{"compound": "baddeleyite-type HfO2", "system": "W–vacancy defect pair (W_Hf–V_O), charge -1, spin 3/2, on the O site with 3 Hf at a mean 2.08 Å, about C1 symmetry, nucleus: W with 5 O at 2.02 to 2.68 Å, part of the defect and with the most spin", "method": "DD-PBE0 on HSE06 geometries", "remark": "transition-metal guests' couplings missed their lab check; much of the isotropic part may be the PAW potential's error; the PAW potential made test molecules' isotropic parts too large; the orbital term is left out, and may be large; the isotropic part lacks core polarization", "isotropic ¹⁸³W hyperfine coupling a [MHz]": -109}